formula, space group, method, remark, result
Y4SbAsTe2, P2/m, r2SCAN+rVV10, -, As quadrupolar coupling magnitude 7.14 MHz; frequency of the uppermost As NQR line 4.01 MHz
KTl3(SeO3)2, P-3m1, r²SCAN, -, r2SCAN band gap without spin-orbit coupling 3.63 eV
K3Pr3ZrS8, R-3m, HSE, 4f levels left out, calculated minimum direct energy gap 2.70 eV
NbNiSi, Pnma, r²SCAN, -, absorptive part of the interband relative permittivity at 0.5 eV 59; absorptive part of the interband relative permittivity at 0.75 eV 30; absorptive part of the interband relative permittivity at 1 eV 24; absorptive part of the interband relative permittivity at 1.25 eV 26; absorptive part of the interband relative permittivity at 1.5 eV 26; absorptive part of the interband relative permittivity at 2 eV 22
Ce5C2Cl9, P-1, r2SCAN+U, -, pressure coefficient of the band gap dE_g/dP -5.0 meV/GPa; calculated band gap volume deformation potential 0.19 eV; calculated aV (lowest direct gap) -0.11 eV; bulk modulus of elasticity 37.0 GPa
HgSiTe3, C2/m, r2SCAN+rVV10, -, formation energy -0.1 eV atom⁻¹
KLaAg2Sb2, P-3m1, HSE, -, calculated bandgap 0.2 eV
Mg2AuAl, P63/mmc, r²SCAN, -, absorptive part of the interband relative permittivity at 3 eV 21; absorptive part of the interband relative permittivity at 5 eV 3.9
RbSrCrF6, Imma, r2SCAN+U, -, ⟨V_Bader⟩(Rb) 27.4 Å³; ⟨V_Bader⟩(Sr) 16.7 Å³; ⟨V_Bader⟩(Cr) 7.5 Å³; ⟨V_Bader⟩(F) 15.9 Å³
Cr2RuN, R3m, r²SCAN, -, "normalized volume derivative of the magnetic moment, (V/M)(dM/dV) 2.14; bulk modulus of elasticity 213 GPa"
NbPt5Zn, P4/mmm, r²SCAN, -, DOS at the Fermi level 0.33 per eV per atom
Gd3PdAl3Ge2, P-62m, r²SCAN, -, per-atom electron population of the occupied Gd(5d) states 2.2; occupied Gd 5d band centre relative to EF -2.68 eV; per-atom electron population of the occupied Gd(4f) states 7.0; occupied Gd 4f band centre relative to EF -5.43 eV; per-atom electron population of the occupied Pd(4d) states 9.2; occupied Pd 4d band centre relative to EF -4.14 eV